First-principles data

According to LC-ωPBE, a Ga dangling bond back-bonded to three N atoms near the interface of SiO2 on the polar faces of GaN (0.7 Å into the GaN from interface 1, the Ga face, (0001), of GaN against SiO2, total charge 0, reaction: Ga• + H2O → Ga-OH + H) (remark: one path at one site in one model; the dangling bond's spin starts on another atom; the released atom ends up bonded, not free; not checked against measurements) has an energy of the initial state relative to the neutral dangling bond alone and H2O in the gas of -1.41 eV.
According to ωB97M-V/C-PCM//B3LYP-D4, the aqueous cleavage of the Si-O bond of SiH(OH)2-OSiH3 (a cluster model of hydrogen silsesquioxane) by acid hydrolysis with H3O⁺ (explicit solvation by 3 further H2O, 1 mol dm⁻³ etchant, by an associative mechanism) (remark: this method missed its lab check; the change with temperature is unreliable; probably too high, as the hydronium must stay beside the bond) has a log10 of the Eyring rate per bond in s⁻¹ (80 °C, 1 mol/L of etchant) of -1.0 and a log10 of the Eyring rate per bond in s⁻¹ (160 °C, 1 mol/L of etchant) of -0.3.
At the ωB97M-V//r²SCAN+rVV10 with a CCSD(T) cluster correction level, the reaction Cl* + H* → HCl(g) (recombinative desorption) at the two atoms of one dimer (Si-Cl and C-H) on otherwise H-passivated Si(001)-2×1 surface (2.36 nm² simulation cell) (remark: not checked against measurements) shows a reaction energy (to the separated products) of 3.16 eV, a reaction energy (to the adsorbed products, before desorption) of 2.88 eV and a desorption energy of the gaseous product of 0.28 eV.
According to HSE06-D3(BJ) on r²SCAN+rVV10 geometries, a single Br atom on freestanding 1L h-BN with one V_N defect (the relaxed defect's two sides differ, and one is called the upper) (remark: r2SCAN+rVV10 missed the one such barrier measured; the atom probably desorbs more easily than it passes; assumes that the spin changes freely; partly strain, at r2SCAN+rVV10's lattice constant) has a barrier to pass through the sheet from where it lands (from above) of 6.57 eV and a barrier to pass through the sheet from where it lands (from below) of 6.57 eV.
At the DFT-r2SCAN level, TaN [P-6m2] (WC-type structure, in shear on (10-10) along [-12-10], other stresses relaxed) shows a true shear stress (at 1.4% shear strain) of 3.22 GPa, a true shear stress (at 3.5% shear strain) of 8.33 GPa, a true shear stress (at 7% shear strain) of 16.9 GPa, a true shear stress (at 10.5% shear strain) of 24.7 GPa, a true shear stress (at 14% shear strain) of 31.6 GPa and a true shear stress (at 17.5% shear strain) of 37.2 GPa.
At the LAK on r²SCAN geometries level, carbon-doped InAs (F-43m) with a dopant concentration of 6.6×10²⁰ atoms/cm³ (3.7% of the arsenic replaced) (neutral dopant repeated periodically, cell clamped at the dopant-free r2SCAN+rVV10 lattice, SO coupling ignored) (remark: the same calculation in HSE06 missed its lab check) shows a rise of the absorption edge (undoped host with as many holes in rigid bands) of 0.382 eV, an optical effective mass (undoped host with as many holes in rigid bands) of 0.494 m_e and a unscreened plasma energy (undoped host with as many holes in rigid bands) of 1.35 eV.
According to rev-vdW-DF2//r²SCAN+rVV10, the reaction O-H* + MoO2Cl2 → O-MoO2Cl* + HCl on hydroxylated m-ZrO2(-111) with 4.5 bridging OH/nm² (1.33 nm² periodic slab model) (remark: r2SCAN+rVV10 missed its lab check on barriers; a higher saddle may lie on the way; includes a rearrangement of the surface; the saddle covers only part of the step) has an activation barrier (from the adsorbed state) of 0.51 eV.
At the DFT-r2SCAN level, an O atom (bonded to 1 Ga and 3 Zn; 2.84 Å from the defect) at interstitial H (charge -1; as H on metal; nearest metals Ga at 1.6 Å, Zn at 1.8 Å, Zn at 2.9 Å, Zn at 3.2 Å and Zn at 3.3 Å) in InGaZnO4 with an amorphous structure (remark: not checked against measurements; a learned potential made the glass; the structure isn't a minimum in HSE06; usually not the lowest form at this charge; without the cell's charged background, about 0.2 eV higher per unit of positive charge; with the core hole its sign may differ) shows an initial-state O 1s binding-energy shift (relative to its element's mean in the defect-free film) of 0.46 eV and an initial-state O 1s binding-energy shift (relative to the same atom without the defect) of 0.00 eV.
According to RPBE, cluster of 4 Cu atoms on Ru(0001) (no reaction with the surface) (remark: the same calculation in r2SCAN+rVV10 missed its lab check) has an energy of the heaped or upright form less the flat-lying form of 0.78 eV.
According to DFT-HSE06, tetragonal Hf0.5Zr0.5O2 in P42/nmc with La at 12.5% and Si at 6.25% of the cation sites and O vacancies at 3.12% of the O sites for charge neutrality (no applied stress, one SQS realization with cell contents Hf13Zr13La4Si2O62) (remark: not checked against measurements; the tetragonal cell is distorted, and is tetragonal only on average) has a shortest edge of the pseudocubic cell of 5.142 Å, a middle edge of the pseudocubic cell of 5.194 Å and a longest edge of the pseudocubic cell of 5.198 Å.
According to PBE0-D3(BJ), the gas-phase reaction VPhCl3 → VCl3 + Ph (remark: not checked against measurements) has a bond dissociation enthalpy at 298 K of 208.0 kJ/mol and a reaction entropy at 298 K and 1 bar of 169 J/(mol K).
At the B2GP-PLYP-D3(BJ)//ωB97X-D3(BJ) level, gaseous TiCp(NMe2) (name: (cyclopentadienyl)(dimethylamido)titanium) (remark: the singlet is spin-contaminated, so the true gap is probably about twice this) shows an electronic energy of the singlet relative to the triplet of 0.32 eV.
According to DFT-r2SCAN, HfRuSi [Ima2] (r2SCAN structure, axes c < a < b) has a ballistic conductance per area (across the (001) plane) of 0.148 ×10¹⁵ S/m², a ballistic conductance per area (across the (100) plane) of 0.390 ×10¹⁵ S/m², a ballistic conductance per area (across the (010) plane) of 0.115 ×10¹⁵ S/m², a ballistic conductance per area (across the (110) plane) of 0.344 ×10¹⁵ S/m², a ballistic conductance per area (across the (101) plane) of 0.294 ×10¹⁵ S/m² and a ballistic conductance per area (across the (011) plane) of 0.149 ×10¹⁵ S/m².
At the optB88-vdW//rev-vdW-DF2 level, adsorbed Al(CH2CHCH2)(N(CH3)2)2 on CoAl(110) (Al/Co termination) (remark: the same calculation in rev-vdW-DF2 missed its lab check on binding energies; the program warned about an electronic state) shows a harmonic free energy of adsorption at 10 Pa (200 °C) of -1.58 eV, a harmonic free energy of adsorption at 10 Pa (300 °C) of -1.20 eV and a harmonic free energy of adsorption at 10 Pa (400 °C) of -0.83 eV.
At the HSE06-D3(BJ)//r²SCAN+rVV10 level, the etch step (*Ge)2SiF2 + F(g) → (*Ge)SiF3 + *Ge• (F• breaking the Si-Ge back bond, from the Si side; once the site has reacted with 1 F2; Ge in place of two of the site's Si neighbours) on Si(100)-(2×1) slab fully F-capped at the dimers, one F per dimer atom (in-plane supercell area: 1.18 nm2) (remark: not checked against measurements; the path was followed in a higher electronic state) shows a reaction energy (from the separated reactants to the product) of -3.96 eV.
According to harmonic transition-state theory on r²SCAN+rVV10//rev-vdW-DF2, splitting of chemisorbed Ni(CH2CHCH2) into a nickel adatom and adsorbed CH2CHCH2 on NiSi(111) with a mixed nickel/silicon termination (remark: the same calculation in rev-vdW-DF2 missed its lab check on barriers; the saddle has no imaginary mode on a rigid slab) has a log10 of the forward rate constant in s⁻¹ (200 °C) of 2.5, a log10 of the forward rate constant in s⁻¹ (300 °C) of 4.3, a log10 of the forward rate constant in s⁻¹ (400 °C) of 5.5 and a log10 of the backward rate constant in s⁻¹ (300 °C, per site at unit coverages) of -0.9.
At the transition-state theory on HSE06-D3(BJ)//r²SCAN+rVV10 level, 1-octanethiol adsorbed on SiOCH, modeled as methylated amorphous SiO2 with 2.8 Si-CH3 and 1.4 OH per nm² (2.90 nm² supercell, gas pressure 10 Pa) (remark: not checked against measurements; one patch of a glass that a learned potential made; the slab may have a lower form) shows a log10 of the equilibrium fractional coverage by the intact molecule, ignoring reactions (250 °C) of -5.8.
According to optB88-vdW//rev-vdW-DF2, the reaction NH2* → NH* + H* on Cu(111) (remark: the same calculation in rev-vdW-DF2 missed its lab check) has an activation barrier from the adsorbed reactant of 1.49 eV.
According to r²SCAN+rVV10//rev-vdW-DF2, a surface-bound NO layer on (010)-oriented ScSi with scandium–silicon termination (unit cell with c < a < b) (periodic surface cell of 1.16 square nanometres) (remark: not checked against measurements; the surface itself rearranges; the program warned about an electronic state) has a mean adsorption energy per adsorbate (negative if bound) (3.4 per nm²) of -3.48 eV.
According to LAK + Boltzmann transport with a constant mean free path, Li2CdPb [F-43m] (r2SCAN structure) (remark: not checked against measurements; the lattice has imaginary phonons at 295 K in one or more functionals) has a transverse orbital magnetoresistance Δρ/ρ (averaged over three axes, with field times mean free path at 100 T nm) of 4.3 %, a transverse orbital magnetoresistance Δρ/ρ (averaged over three axes, with field times mean free path at 1000 T nm) of 160 %, a longitudinal orbital magnetoresistance Δρ/ρ (averaged over three axes, with field times mean free path at 100 T nm) of 3.6 % and a longitudinal orbital magnetoresistance Δρ/ρ (averaged over three axes, with field times mean free path at 1000 T nm) of 66 %.
According to DFT-r2SCAN, P bound to the Cu vacancy in copper dialuminide [I4/mcm] (phosphorus with 2 Cu and 8 Al in its coordination shell) has a shortest P-Cu distance of 2.36 Å, a shortest P-Al distance of 2.65 Å and a distance of P from the nearest ideal Cu site (a vacated one) of 0.00 Å.
According to ωB97M-V/C-PCM//B3LYP-D4 with no outer waters, the reaction [Au(H2O)4]³⁺ + C2O4²⁻ ⇌ [Au(C2O4)(H2O)2]⁺ + 2 H2O in aqueous solution (ligand, in any protonation state: oxalate) (remark: the same calculation in ωB97M-V/SMD missed its lab check) has a log10 of the binding constant at 25 °C of 62.5.
According to B2GP-PLYP-D3(BJ)//ωB97X-D3(BJ), gaseous Y(SiH3)Cl2 (name: dichloro(silyl)yttrium) (remark: not checked against measurements) has a vertical ionization energy of 8.88 eV, an adiabatic ionization energy of 8.05 eV, a vertical electron affinity of 1.41 eV, an adiabatic electron affinity of 1.56 eV and an anion vertical detachment energy of 1.69 eV.
According to DD-PBE0 on r²SCAN geometries, an interstitial gallium impurity in amorphous hydrogenated carbon (a-C:H, 36% H) (averaged over cells with only the lowest-energy site of each counted) (remark: not checked against measurements; the glass is a bond-switching model; charge or spin leaves the guest in some cells) has a transition level above valence band (+1/0) of 1.35 eV.